DFT results

Compound & Symmetry & System & Method & Result \\
\hline
tetragonal Nb$_{8}$Mo & I4/mmm & - & PET-MAD-S 1.6 (machine-learned potential) & wavenumber of the lowest-lying optical phonon at the Brillouin zone centre (negative if imaginary) 87.33 1/cm \\
Sc3MnCu2Pb3 & Amm2 & - & vdW-DF & net magnetic moment μ 0.4 μB per atom \\
trigonal Hf$_{2}$NbC$_{3}$ & P$\bar{3}$m1 & Ti atom occupying a Hf lattice site, 1 in 8 & DFT (r2SCAN) & lattice constant a 3.222 Å; c 7.897 Å; average distance from the impurity site to the 6 nearest atoms 2.256 Å; relative change in volume per atom -1.374 % \\
V2OH2F2 & C2/c & - & r2SCAN+rVV10 & computed VBM–CBM gap 1.1 eV \\